First-principles data

## ilmenite TiSnO3
r²SCAN+rVV10 results
phonon mean-free-path at a normalised accumulated thermal conductivity of 0.5 at 300 K (Peierls–Boltzmann equation, r²SCAN): 152.1 nm
κ_L (avg., isotopically pure, 300 K, r2SCAN-BTE): 10.70 W/mK
τ_4ph⁻¹/τ_tot⁻¹ for heat-carrying modes (r2SCAN-BTE, T = 300 K): 6.3 %

## orthorhombic Lu2Mo3O12
r²SCAN results
ρ_calc: 4.06 g/cm3
energy relative to competing phases: -17 meV per atom
E_coh: 6.21 eV/atom

## CuMg14ZnO16 [Cmmm]
r²SCAN+U results
ρ_calc: 4.03 g/cm3

## Mg2Al3CrS8 [R-3m], temperature: 300
Boltzmann equation in PET-OMat, on a structure that the potential relaxed and DFT didn't results
remark: without scattering by spins
MLIP-BTE ⟨κ_lat⟩ at 300 K: 10.32 W/mK
largest principal value of the lattice thermal conductivity tensor at 300 K (machine learning interatomic potential, phonon BTE): 12.44 W/mK
smallest eigenvalue of κ_lat (ML potential, phonon BTE, T = 300 K): 9.26 W/mK
κ_L anisotropy (max/min) at 300 K from the phonon BTE with an ML potential: 1.34
isotopically pure mean κ_L at 300 K (MLIP, BTE): 10.42 W/mK
κ_ph(300 K) along a from Boltzmann transport with a machine-learned force field: 9.26 W/mK